Calculated properties

- Mg2PdAu6 (space group C2/m): DFT-PBEsol frequency of the lowest Γ-point optical mode (negative values denote imaginary frequencies) 62.72 cm⁻¹